DFT results

* Ba₂Ca₆ZnAg₃ (space group I4mm, tetragonal): MS-B86bl density of states within about 0.4 eV of the Fermi level 0.840 states/eV per atom
* Mo₄N₃ (space group Cmmm, orthorhombic): PBEsol (remark: without LO-TO splitting) highest zone-center phonon frequency 657 cm-1
* Hf₅Mo (space group Cmmm, orthorhombic): HSE06 volume 21.4 Å³/atom
* CsKCd₂SPo₂ (space group Cm, monoclinic), under biaxial strain of +2.4% in the (001) plane: r2SCAN (remark: without LO-TO splitting) highest zone-center phonon frequency 297 cm-1
* Ba₃Mg₂CdO₆ (space group C2, monoclinic): optPBE-vdW volume 18.2 Å³/atom
* Hf₄SnPbAs₆ (space group I4̄2m, tetragonal), fixed Hf₄PbGeAs₆ cell: r2SCAN lowest optical phonon at the zone centre (negative if imaginary) 51.36 cm⁻¹
* CaAlSiN₃ (space group P2₁, monoclinic): PET-MAD-S 1.6 (machine-learned potential) volume 11.7 Å³/atom
* D019 WCo₃ (space group P6₃/mmc, hexagonal), under biaxial strain of -2% in the (0001) plane: r2SCAN net magnetic moment 0.44 μB/atom
* CaTiGa (space group P4/nmm): HSE12s+SOC calculated band gap 0.00 eV
* CdZn3O4 (space group P-4m2), +1% uniaxial strain along [001], other dimensions held: MACE-MPA-0 (machine-learned potential) energy relative to the unstrained cell 0.583 meV/atom, uniaxial stress, positive in tension 1.388 GPa
* InBPSb (space group R3m, rhombohedral), -1% strain applied along the [0001] axis: PBEsol on HSE06 bands + SOC (remark: doubtful) hole mobility at 300 K (along the stress) 390.8 cm²/(V s)
* Ta6CN5 (space group P-31m): PET-MAD-S 1.6 (machine-learned potential) elastic constant C44 184.2 GPa, Poisson's ratio (Hill average) 0.223, longitudinal speed of sound in a polycrystal 5.801 km/s, transverse speed of sound in a polycrystal 3.463 km/s, elastic Debye temperature 518.2 K